We ran r2SCAN on the (111) surface plane of cubic HoCu4Ag [F-43m] (outermost layer 3 Cu, subsurface Ag) and found that its electron work function is 4.2 eV.
When the (100) surface plane of cubic UCr2Al20 [Fd-3m] (outermost layer a half layer of Al, subsurface Al) is calculated with r2SCAN, the electron work function is 4.4 eV.
When the (101) surface plane of tetragonal SrMgGa3 [I-4m2] (outermost layer Sr, subsurface Ga) is calculated with r2SCAN, the electron work function is 2.2 eV.
We ran r2SCAN on the (11-20) surface plane of hexagonal ZrMoP [P-62m] (outermost layer Mo, subsurface 2 Zr) and found that its electron work function is 3.9 eV.